DFT results

Zr₄In₂N(110) surface (I4₁/amd), slab thickness = 7.8 Å / hybrid DFT (HSE06) / calculated energy band gap: 0.00 eV
SrCa₂Cr₃Ni₃P₆ (F222) / DFT (r2SCAN) / heat of formation: -0.79 eV per atom
Au₃In₄ (I-43d) / DFT (r2SCAN) / unit-cell parameter a: 8.467 Å
Cu₇GaAl₄ (P-1) / DFT (LDA) / N(E) within ~0.4 eV of EF: 0.228 states/eV per atom
Hf4RuRh3 (I4/mmm), (100) surface, 6.8 Å film / DFT-PBEsol / calculated energy band gap: 0.00 eV
ZrVNi (Amm2), neutral zirconium vacancy (next to 5 Ni, 7 V and 4 Zr), 36-atom supercell, elemental reference states / DFT (r2SCAN) / defect formation enthalpy ΔHf: 3.19 eV
ordered CdSe₀.₇₅Te₀.₂₅(11-20) surface (R3m), slab thickness = 8.7 Å / hybrid DFT (HSE06) / valence band maximum below the vacuum level: 6.09 eV
Cd3S2Te (P3m1), (11-20) surface, 4.3 Å film / r2SCAN+rVV10 / electron affinity (EA): 3.54 eV